DFT results

MgCdSSe [Cm] by DFT-HSE06 => electron band mass 0.20 m0
triclinic Mg<sub>2</sub>Al<sub>3</sub>GaS<sub>4</sub>Se<sub>4</sub> [#1] by DFT-HSE06 => electron band mass 0.27 m0
parkerite-type Rh<sub>3</sub>Bi<sub>2</sub>Se<sub>2</sub>, phosphorus replacing selenium, 1/8 substitution by DFT-HSE06 => substitutional energy 0.5 eV
trigonal InSiTe<sub>3</sub> [#162], nanosheet, layer count 2 by HSE06+D3 => calculated VBM–CBM gap 1.3 eV
monoclinic Sr<sub>2</sub>PdGe<sub>2</sub> (010) [#12], 8.8 Å thick film by r2SCAN+SOC => work function φ 2.9 eV
CsAgTeS3 [P21/c] by MACE-MPA-0 (machine-learned potential) (remark: without LO-TO splitting) => highest Γ-point phonon frequency 352 1/cm
hexagonal MgAu<sub>6</sub>Ag [#187], cadmium replacing gold (site 2 of 2), 1/18 substitution by BEEF-vdW (remark: doubtful: it includes the strain energy of another functional's geometry) => substitutional energy 0.0 eV
triclinic Y<sub>6</sub>Ge<sub>2</sub>Se<sub>3</sub>S [#2] by DFT-r2SCAN => a-axis lattice constant 4.085 Å, lattice parameter b 8.199 Å, c 9.159 Å
IrAs3 [Im-3], Pd substituting for Ir, 1 in 8 by DFT-r2SCAN => a-axis lattice constant 8.539 Å, average of the 6 shortest interatomic distances from the doping site 2.497 Å, volume change per atom 0.866 %
monoclinic BaHfAsPO<sub>8</sub> [#8] by DFT-PBEsol => formation energy per atom -2.6 eV per atom
monoclinic Li<sub>4</sub>Sr<sub>3</sub>Ge<sub>2</sub>N<sub>6</sub> [#12], neutral nitrogen vacancy (4-fold site), 45 atoms/cell by DFT-HSE06 (remark: doubtful: the result may have an error that comes from the set-up or the analysis) => largest local spin magnetic moment μ<sub>spin</sub> 0.059 Bohr magnetons
monoclinic Ba<sub>4</sub>Pd<sub>5</sub>Rh<sub>3</sub>Cd<sub>4</sub> [#8] by r2SCAN+D3(BJ) (remark: doubtful: it includes the strain energy of another functional's geometry) => energy of mixing ΔE<sub>mix</sub> (reference states: BaPd<sub>2</sub>Cd and BaRh<sub>2</sub>Cd, both in space group Pmmn) 28.52 meV atom⁻¹